Calculated properties

Task: estimate the DD-RSH-CAM result for vanadium replacing As in monoclinic As₂Se₃ (No. 12) (4i site, CN = 6 (Se), mean d = 2.68 Å).
Answer: nearest-neighbour V–Se distance, charge state 0 2.56 Å, off-centre displacement of the V atom at charge 0 0.15 Å, nearest-neighbour V–Se distance, charge state -1 2.63 Å and off-centre displacement of the V atom at charge -1 0.15 Å